{"formula": "a-SiO₂ (4.1 OH/nm²)", "case": "tris(methylcyclopentadienyl)yttrium adsorbed, A = 1.45 nm² per cell", "xc": "transition-state theory on ωB97M-V//r2SCAN+rVV10", "remark": "not checked against measurements; one patch of a glass that a learned potential made; the slab has a lower form", "Arrhenius activation energy of molecular desorption (250 °C) [eV]": 1.41, "log10 of the rate constant of molecular desorption in s⁻¹ (150 °C)": 2.6, "log10 of the rate constant of molecular desorption in s⁻¹ (250 °C)": 5.8, "log10 of the rate constant of molecular desorption in s⁻¹ (350 °C)": 8.0, "log10 of the rate constant of molecular desorption in s⁻¹ (450 °C)": 9.6}
{"formula": "a-HfO₂ (6.7 OH/nm²)", "case": "H2O adsorbed on a full inhibitor layer of CF3COOH (bound by CF3COOH + OH* → C2O2F3* + H2O; 4.2 per nm²), A = 1.19 nm² per cell", "xc": "transition-state theory on r2SCAN+rVV10", "remark": "this method missed its lab check on layers' densities and losses; one patch of a glass that a learned potential made", "Arrhenius activation energy of molecular desorption (250 °C) [eV]": 1.16, "log10 of the prefactor of molecular desorption in s⁻¹ (250 °C)": 16.6, "log10 of the rate constant of molecular desorption in s⁻¹ (150 °C)": 2.8, "log10 of the rate constant of molecular desorption in s⁻¹ (250 °C)": 5.4, "log10 of the rate constant of molecular desorption in s⁻¹ (350 °C)": 7.2, "log10 of the rate constant of molecular desorption in s⁻¹ (450 °C)": 8.5}